Crystal & Method & Remark & Rate constant k$_{hop}$(25 °C) per path, second easiest direction [s⁻¹] & Rate constant k$_{hop}$(100 °C) per path, second easiest direction [s⁻¹] & Rate constant k$_{hop}$(250 °C) per path, second easiest direction [s⁻¹] & Rate constant k$_{hop}$(400 °C) per path, second easiest direction [s⁻¹] \\
\hline
a single F adatom on bare wurtzite ZnO(10-10) & transition-state theory on PBEsol with r2SCAN+rVV10's prefactor & the same calculation in r2SCAN+rVV10 missed its lab check on barriers & 5.3e-17 & 3.7e-11 & 0.00017 & 0.86 \\
isolated Au(ads) on biaxially strained Cu(110) (ε = −1.5%, compressive) & transition-state theory on RPBE with r2SCAN+rVV10's prefactor & not checked against measurements & 1.1 & 330 & 220000 & 7.9e+06 \\
single Ti adatom on the Ag(110) surface & transition-state theory on PBEsol with r2SCAN+rVV10's prefactor & the same calculation in r2SCAN+rVV10 missed its lab check on barriers; the adatom is metastable, as it's lower once it enters or rearranges the surface & 1.8e-14 & 3.7e-09 & 0.0042 & 9.4 \\
Zn/Ge(100)-p(2×2) (single adatom, clean surface with buckled dimers) & transition-state theory on PBEsol with r2SCAN+rVV10's prefactor & the same calculation in r2SCAN+rVV10 missed its lab check on barriers & 460 & 62000 & 1.7e+07 & 3.7e+08 \\
single In adatom on the Mo(211) surface & transition-state theory on r2SCAN+rVV10 & this method missed its lab check on barriers; the slab's magnetism may be an artefact & 4.9e-11 & 2e-06 & 0.38 & 310 \\
single Nb adatom on the W(100) surface & transition-state theory on PBEsol with r2SCAN+rVV10's prefactor & the same calculation in r2SCAN+rVV10 missed its lab check on barriers & 8e-27 & 4.9e-19 & 3.7e-10 & 3.1e-05 \\
isolated Mg adatom on the bare GaAs(110) surface & transition-state theory on HSE06//r2SCAN+rVV10 with r2SCAN+rVV10's prefactor & the same calculation in r2SCAN+rVV10 missed its lab check on barriers & 3.3e-10 & 9.5e-06 & 1.2 & 760 \\
single Pb_ad on clean NiSi(010) (standard Pnma setting, b shorter than a and c) & transition-state theory on RPBE with r2SCAN+rVV10's prefactor & the same calculation in r2SCAN+rVV10 missed its lab check on barriers; probably depends on the cell's size; the thin slab distorts; the surface is metastable, as it has a lower form & 360 & 31000 & 5e+06 & 8.4e+07 \\